Simulation summary

BiBr6CsIn2 (space group R3); AM05; formation energy per atom -0.96 eV per atom
As2B3InSb2 (space group Cm); r2SCAN; In-site bond length averaged over the 4 nearest neighbours 2.686 Å
TeSe2 (space group P41212); PET-OMat-S (machine-learned potential); formation energy per atom 0.09 eV per atom
AlAuTe2 (space group R-3m); AM05; theoretical bandgap energy 0.44 eV